| formula | method | remark | enthalpy of dissociation at 298 K [kJ mol⁻¹] |
|---|---|---|---|
| gas-phase reaction [CaF2]2 → 2 CaF2 | r²SCAN-D4//PBE0-D3(BJ) | not checked against measurements | 272.7 |